V₅RuSi₂ (P4̄m2, tetragonal) / MS1 / density of electronic states g(E) within roughly 0.4 eV on either side of the Fermi level 0.558 states/eV per atom
(100) BaCoAuP surface (P4/nmm, tetragonal), 5.7 Å film / DFT-PBEsol / computed energy band gap 0.00 eV
(112̄0) K₃Na₃Bi₂ surface (P3m1, trigonal), 11.3 Å film / PET-OMat-S (machine-learned potential) / surface formation energy 0.23 J/m^2
Nb₃MoRu₂ (P4/mmm, tetragonal), Nb_Ru⁰ defect, 24-atom cell, from the pure elements / DFT (LDA) (remark: doubtful: it includes the strain energy of another functional's geometry) / energy of formation -0.51 eV